Computed values

| crystal | symmetry | system | functional | remark | result |
|---|---|---|---|---|---|
| In4N2PSb | P3m1 | -3% (0001) biaxial strain | GAM | doubtful | strain energy per atom 12.64 meV atom⁻¹ |
| Cs2Pb2I2Cl3Br | Amm2 | under +3.6% shear between [100] and [001] | SG4 | - | strain energy per atom 0.626 meV atom⁻¹; tangential stress 0.152 GPa |
| Pd2In3 | P-3m1 | -0.8% (0001) biaxial strain | DFT (r2SCAN) | doubtful: the k-mesh, or the interpolation on it, may be too coarse | strain energy per atom 1.244 meV atom⁻¹; average in-plane stress (tensile positive) -1.404 GPa |
| KAgSe | P4/nmm | under +5.4% shear between [001] and [110] | DFT (PBEsol) | - | strain energy per atom 2.911 meV atom⁻¹; tangential stress 0.694 GPa |
| Sr4SnTe5 | I4/mmm | uniaxial [001] strain of +0.75% | DFT (PBEsol) | - | strain energy per atom 0.533 meV atom⁻¹; longitudinal stress in uniaxial tension (+) or compression (−) 0.637 GPa |
| In3GaSe3S | Cm | uniaxial [001] strain of +1% | SevenNet-0+D3(BJ) (machine-learned potential) | - | strain energy per atom 0.465 meV atom⁻¹; longitudinal stress in uniaxial tension (+) or compression (−) 0.540 GPa |
| RbGeSbBr6 | P312 | +2% uniaxial strain along [0001] | MS-B86bl | - | strain energy per atom 0.243 meV atom⁻¹; longitudinal stress in uniaxial tension (+) or compression (−) 0.098 GPa |
| Mg4ZnO5 | Immm | -3% biaxial strain in the (010) plane, other dimensions held | DFT (PBEsol) | - | strain energy per atom 24.00 meV atom⁻¹; average in-plane stress (tensile positive) -14.43 GPa |